Calculated properties

r2SCAN run on SiC in P6₃mc, Ni_i at the 90° C-core Shockley partial in the basal plane, 4H polytype, Burgers vector 1/3⟨1-100⟩, line along ⟨11-20⟩, glide plane (0001), core structure: glide set, with the double-period reconstruction, one defect per 12.3 Å of line (remark: this method missed its lab check in Si) finished: binding energy to the dislocation (positive = attractive) at a Fermi level 0.48 eV above the VBM = 2.86 eV, binding energy to the dislocation (positive = attractive) at a Fermi level 2.4 eV above the VBM = 3.30 eV
r2SCAN run on Si in Fd-3m, C on Si's site at the perfect 60° dislocation, Burgers vector 1/2⟨110⟩, line along ⟨110⟩, glide plane (111), core structure: glide set, with a 5/7 ring and its core atoms paired along the line, one defect per 15.4 Å of line (remark: this method missed its lab check) finished: binding energy to the dislocation (positive = attractive) at a Fermi level 0.21 eV above the VBM = 1.33 eV, binding energy to the dislocation (positive = attractive) at a Fermi level 0.34 eV above the VBM = 1.33 eV